Calculations on Cu2InGaO4 (P-3m1) with SevenNet-0+D3(BJ) (machine-learned potential) yield a bulk modulus B of 140 GPa.
Calculations on EuNb6Cd2Sn4 (P6/mmm, no. 191) with PBE+U yield a ΔEf of -0.06 eV/atom.
With PBE+D4, we obtain for RbAgO (I4/mmm) (remark: doubtful) a reciprocal of the direction-averaged inverse hole effective mass of 3.221 mₑ.
Calculations on InGa2P3 (P6_3mc, no. 186) with SevenNet-l3i5+D3(BJ) (machine-learned potential) yield an elastic tensor component C44 of 26.84 GPa, a Poisson's ratio (Hill) of 0.291, an estimated Vickers hardness (empirical correlation) of 5.005 GPa, a longitudinal wave velocity of the polycrystalline aggregate of 5.066 km/s, a polycrystalline shear wave velocity of 2.749 km/s and a Debye characteristic temperature from elastic data of 326.4 K.
Calculations on CoAgCu (Imm2) (at 3 GPa) with PBEsol yield a net magnetization of 0.52 μB/atom.
With PBEsol, we obtain for Pb2HfTiO6 (P4mm) (+1.6% biaxial strain in the (110) plane) (remark: doubtful) a me* of 0.96 mₑ.
Calculations on MgZn2O3 (Cm) (+1.2% biaxial strain in the (100) plane) with r²SCAN yield an atomic volume of 12.0 A^3/atom.
With HSE06@PBE, we obtain for RbAlO2 (Fd-3m, no. 227) ((110) biaxial strain, ε = +1.5%) a theoretical direct band gap of 4.816 eV.
Calculations on NiAs2O6 (P-31m) with PW91 yield a net magnetization of 0.22 μB/atom.
Calculations on AgInTe2 (R3m, no. 160) ((11-20) biaxial strain, ε = -1.6%) with AM05 yield a N(E) within ~0.2 eV of EF of 0.440 states/eV per atom, a Fermi velocity averaged over the Fermi surface of 6.204 10⁵ m/s, a strain energy of 2.134 meV per atom and an avg. in-plane stress (+ = tension) of -0.882 GPa.
Calculations on Sb4Se3Te3 (C2/m, no. 12) (under an applied pressure of 1.5 GPa) with LDA yield an atomic volume of 28.0 A^3/atom.
Calculations on Hf2ZrSnO8 (P1, no. 1) (uniaxially strained by +2.4% along [001]) with LDA yield a theoretical VBM–CBM gap of 3.47 eV.